Calculated properties

[r2SCAN shifted to the HSE06 gap + spin-orbit coupling] PbLuCuS3 (space group #63): static refractive index n(0) = 2.96, electronic part of the relative permittivity (εel) = 8.75, real part of the complex refractive index at 589 nm = 3.38, birefringence Δn at long wavelengths = 0.135, birefringence (λ = 589 nm) = 0.201, direct absorption onset at α = 1 μm⁻¹ = 2.38 eV
[DFT-r2SCAN] Sc6SbP2Se3 (space group #12): electric field gradient (EFG) Vzz at antimony nuclei = -1.55 ×10²¹ V/m², electric field gradient asymmetry η at the antimony nucleus = 0.09, magnitude of the Sb quadrupole coupling constant = 20.3 MHz, max. NQR freq. (Sb) = 6.08 MHz, electric field gradient (EFG) Vzz at phosphorus nuclei = -0.40 ×10²¹ V/m², electric field gradient asymmetry η at the phosphorus nucleus = 0.38
[DFT-r2SCAN] Y3Cu4Ge2Si2 (space group #71): CIELAB lightness L* = 74, a* coordinate in CIELAB color space = 2, CIELAB yellow-blue coordinate b* = -1, C*ab = 2
[DFT-r2SCAN] Y3Ru2Sn (space group #123): dNN(Y–Ru) = 2.92 angstrom, dNN(Y–Sn) = 3.24 angstrom
[DFT-r2SCAN] Ca4ZnTa3N8 (space group #166): magnitude of the Ta quadrupole coupling constant = 1093 MHz, max. NQR freq. (Ta) = 234 MHz
[DFT-r2SCAN] LaNbIr2Al (space group #119): Ir 5d electron count per atom (filled states) = 7.9, occupied Ir 5d band center relative to the Fermi level = -3.28 eV, Al 3p electron count per atom (filled states) = 2.1, occupied Al 3p band center relative to the Fermi level = -3.43 eV
[DFT-r2SCAN] Pt12AgSn3 (space group #123): density of states at the Fermi level = 0.66 per eV per atom
[DFT-r2SCAN] Tb2Pd2Pb (space group #127): Tb 5d electron count per atom (filled states) = 2.0, occupied Tb 5d band center relative to the Fermi level = -2.54 eV, Pd 4d electron count per atom (filled states) = 9.3, occupied Pd 4d band center relative to the Fermi level = -3.44 eV, Pb 6s electron count per atom (filled states) = 1.5, occupied Pb 6s band center relative to the Fermi level = -8.93 eV